DFT results

DFT-PBEsol predicts that the (101) surface of tetragonal TaMgN₂ (No. 141) (7.7 Å thick film) (remark: doubtful) has a work function of 2.7 eV.

HSE12 gives the (110) surface of Mn3Co (P4/mmm) (3.9 Å film) (remark: doubtful) a work function of 3.6 eV.

HSE03 predicts that the (100) surface of tetragonal FeMnBaAs₂ (No. 119) (3.9 Å thick film) (remark: doubtful) has a work function of 4.1 eV.

DFT-HSE06 gives the (0001) surface of hexagonal Co₃Ta (No. 194) (8.2 Å thick film) a work function of 4.7 eV.

DFT (LDA) predicts that the (100) surface of orthorhombic Ni₃Pd₂Co₂ (No. 44) (6.4 Å thick film) has a work function of 4.6 eV.

rev-vdW-DF2 predicts that the (0001) surface of rhombohedral Al₄Ir₂Mn (No. 166) (6.7 Å thick film) has a work function of 4.2 eV.

DFT-r2SCAN gives the (110) surface of cubic BiInRh (No. 216) (6.8 Å thick film) a work function of 4.3 eV.

DFT-PBEsol gives the (001) surface of SrMg4Ag2 (P42/mnm) (6.8 Å film) a work function of 3.4 eV.

DFT-PBEsol predicts that the (110) surface of tetragonal Hf₄MgN₅ (No. 87) (10.0 Å thick film) has a work function of 2.7 eV.

DFT-HSE06 gives the (001) surface of monoclinic GaPt₂Si (No. 11) (12.5 Å thick film) a work function of 4.0 eV.

DFT-r2SCAN predicts that the (010) surface of UWC2 (Pnma) (8.0 Å film) has a work function of 3.3 eV.

r²SCAN+rVV10 gives the (112̄0) surface of trigonal AlNiPdHf (No. 164) (10.4 Å thick film) a work function of 4.5 eV.